{"compound": "monoclinic Al(OH)2Cl·2H2O", "space_group": "#15", "system": "positive charge carriers (holes)", "method": "HSE06+SOC", "remark": "The holes are so heavy that they may hop rather than move in bands, which the calculation assumes", "thermoelectric power at 300 K and a carrier density of 1e+18 cm⁻³ [uV/K]": 817, "thermoelectric power at 300 K and a carrier density of 1e+19 cm⁻³ [uV/K]": 618, "thermoelectric power at 300 K and a carrier density of 1e+20 cm⁻³ [uV/K]": 420, "thermoelectric power at 300 K and a carrier density of 1e+21 cm⁻³ [uV/K]": 223}
{"compound": "monoclinic Sr5Ge2N6", "space_group": "#15", "system": "positive charge carriers (holes)", "method": "HSE06+SOC", "thermoelectric power at 300 K and a carrier density of 1e+21 cm⁻³ [uV/K]": 74}
{"compound": "orthorhombic tin tetraborate (SnB4O7)", "space_group": "#31", "system": "negative charge carriers (e⁻)", "method": "r2SCAN+SOC", "thermoelectric power at 300 K and a carrier density of 1e+21 cm⁻³ [uV/K]": -16}
{"compound": "trigonal lanthanum fluoride", "system": "negative charge carriers (e⁻)", "method": "HSE06+SOC", "remark": "The electrons are so heavy that they may hop rather than move in bands, which the calculation assumes", "thermoelectric power at 300 K and a carrier density of 1e+18 cm⁻³ [uV/K]": -821, "thermoelectric power at 300 K and a carrier density of 1e+19 cm⁻³ [uV/K]": -622, "thermoelectric power at 300 K and a carrier density of 1e+20 cm⁻³ [uV/K]": -424, "thermoelectric power at 300 K and a carrier density of 1e+21 cm⁻³ [uV/K]": -224}
{"compound": "trigonal AlYTeO6", "space_group": "#163", "system": "positive charge carriers (holes)", "method": "HSE06+SOC", "thermoelectric power at 300 K and a carrier density of 1e+18 cm⁻³ [uV/K]": 764, "thermoelectric power at 300 K and a carrier density of 1e+19 cm⁻³ [uV/K]": 566, "thermoelectric power at 300 K and a carrier density of 1e+20 cm⁻³ [uV/K]": 367, "thermoelectric power at 300 K and a carrier density of 1e+21 cm⁻³ [uV/K]": 171}
{"compound": "HgIn4As4Se", "space_group": "R3m", "system": "holes", "method": "r2SCAN+SOC", "remark": "The undoped crystal's own electrons and holes change the coefficient by 10 μV/K or more up to 10¹⁹ per cm³ at 300 K, up to 10¹⁹ at 600 K and up to 10²⁰ at 900 K, and the second set's often at heavier doping and lower temperature too. Those values, of which some even have their sign reversed, hang on the gap, and on giving electrons and holes the same relaxation time. r2SCAN can close a real gap", "thermoelectric power at 300 K and a carrier density of 1e+18 cm⁻³ [uV/K]": -2}
{"compound": "hexagonal gallium(II) sulfide (GaS)", "space_group": "#187", "system": "positive charge carriers (holes)", "method": "HSE06+SOC", "thermoelectric power at 300 K and a carrier density of 1e+21 cm⁻³ [uV/K]": 29}
{"compound": "orthorhombic YBa2GeS5", "space_group": "#36", "system": "negative charge carriers (e⁻)", "method": "r2SCAN+SOC", "remark": "The undoped crystal's own electrons and holes change the coefficient by 10 μV/K or more up to 10²¹ per cm³ at 300 K, up to 10²¹ at 600 K and up to 10²¹ at 900 K, and the second set's often at heavier doping and lower temperature too. Those values, of which some even have their sign reversed, hang on the overlap, and on giving electrons and holes the same relaxation time. r2SCAN can close a real gap", "thermoelectric power at 300 K and a carrier density of 1e+18 cm⁻³ [uV/K]": 0, "thermoelectric power at 300 K and a carrier density of 1e+19 cm⁻³ [uV/K]": 0, "thermoelectric power at 300 K and a carrier density of 1e+20 cm⁻³ [uV/K]": 0}
{"compound": "orthorhombic ZrSe5", "space_group": "#63", "system": "negative charge carriers (e⁻)", "method": "r2SCAN+SOC", "remark": "The undoped crystal's own electrons and holes change the coefficient by 10 μV/K or more up to 10¹⁸ per cm³ at 300 K, up to 10¹⁹ at 600 K and up to 10²⁰ at 900 K, and the second set's often at heavier doping and lower temperature too. Those values hang on the gap, and on giving electrons and holes the same relaxation time. r2SCAN usually makes a gap too narrow. HSE06 gives these bands a gap of 0.19 eV", "thermoelectric power at 300 K and a carrier density of 1e+21 cm⁻³ [uV/K]": -18}
{"compound": "orthorhombic boron (B)", "space_group": "#58", "system": "positive charge carriers (holes)", "method": "HSE06+SOC", "thermoelectric power at 300 K and a carrier density of 1e+18 cm⁻³ [uV/K]": 574, "thermoelectric power at 300 K and a carrier density of 1e+19 cm⁻³ [uV/K]": 377, "thermoelectric power at 300 K and a carrier density of 1e+20 cm⁻³ [uV/K]": 186, "thermoelectric power at 300 K and a carrier density of 1e+21 cm⁻³ [uV/K]": 61}
{"compound": "monoclinic ScY3S6", "space_group": "#11", "system": "positive charge carriers (holes)", "method": "r2SCAN+SOC", "thermoelectric power at 300 K and a carrier density of 1e+21 cm⁻³ [uV/K]": 8}
{"compound": "orthorhombic Sr3GeO", "space_group": "#62", "system": "positive charge carriers (holes)", "method": "r2SCAN+SOC", "remark": "The undoped crystal's own electrons and holes change the coefficient by 10 μV/K or more up to 10¹⁸ per cm³ at 600 K and up to 10¹⁹ at 900 K, and the second set's often at heavier doping and lower temperature too. Those values hang on the gap, and on giving electrons and holes the same relaxation time. r2SCAN usually makes a gap too narrow. HSE06 gives these bands a gap of 0.70 eV", "thermoelectric power at 300 K and a carrier density of 1e+21 cm⁻³ [uV/K]": 30}
{"compound": "hexagonal-diamond germanium", "space_group": "#194", "system": "positive charge carriers (holes)", "method": "HSE06+SOC", "thermoelectric power at 300 K and a carrier density of 1e+18 cm⁻³ [uV/K]": 279, "thermoelectric power at 300 K and a carrier density of 1e+19 cm⁻³ [uV/K]": 139, "thermoelectric power at 300 K and a carrier density of 1e+20 cm⁻³ [uV/K]": 66}
{"compound": "rhombohedral BaZr4P6O24", "space_group": "#148", "system": "negative charge carriers (e⁻)", "method": "r2SCAN+SOC", "remark": "The electrons are so heavy that they may hop rather than move in bands, which the calculation assumes", "thermoelectric power at 300 K and a carrier density of 1e+20 cm⁻³ [uV/K]": -318, "thermoelectric power at 300 K and a carrier density of 1e+21 cm⁻³ [uV/K]": -123}
{"compound": "Ba2LuBiO6", "space_group": "R-3", "system": "holes", "method": "HSE06+SOC", "thermoelectric power at 300 K and a carrier density of 1e+18 cm⁻³ [uV/K]": 701, "thermoelectric power at 300 K and a carrier density of 1e+19 cm⁻³ [uV/K]": 503, "thermoelectric power at 300 K and a carrier density of 1e+20 cm⁻³ [uV/K]": 311, "thermoelectric power at 300 K and a carrier density of 1e+21 cm⁻³ [uV/K]": 143}
{"compound": "hexagonal NiMoP2", "space_group": "#194", "system": "positive charge carriers (holes)", "method": "HSE06+SOC", "thermoelectric power at 300 K and a carrier density of 1e+21 cm⁻³ [uV/K]": 1}